Calculated properties

Task: estimate the PBE+U result for a (100)-oriented surface of MgCoO$_{2}$ [Pmn2$_{1}$, no. 31] (6.6 Å slab) (remark: not the ground state).
Answer: valence band maximum below the vacuum level 4.44 eV

As measured, AlSb (F-43m) has an ionisation energy of 5.2 eV.
Q: What does PBEsol give for a (10$\bar{1}$0)-oriented surface of wurtzite AlSb (3.8 Å slab)?
A: The valence band maximum below the vacuum level is 5.25 eV.

Q: What does TPSS give for a (010)-oriented surface of Cd$_{3}$S$_{2}$Se [Imm2, no. 44] (6.3 Å slab)?
A: The valence band maximum below the vacuum level is 5.65 eV.

Q: What does rev-vdW-DF2 give for a sheet of Sc2Se2Te [R3m] (1 layer) (remark: doubtful)?
A: The valence band maximum below the vacuum level is 5.60 eV.

Q: What does PBE give for a (100)-oriented surface of Sr$_{2}$TiSnO$_{6}$ [I4/m, no. 87] (11.3 Å slab)?
A: The valence band maximum below the vacuum level is 6.19 eV.

Task: estimate the SCAN result for a (110)-oriented surface of TiPtSi [F$\bar{4}$3m, no. 216] (10.4 Å slab).
Answer: valence band maximum below the vacuum level 4.39 eV

Task: estimate the PBEsol result for a sheet of Sn2ZrPtTe2S2Se4 (remark: doubtful).
Answer: valence band maximum below the vacuum level 5.15 eV

Q: What does PBEsol give for a (110)-oriented surface of chalcopyrite-type ZnSnSb$_{2}$ (8.9 Å slab)?
A: The valence band maximum below the vacuum level is 4.52 eV.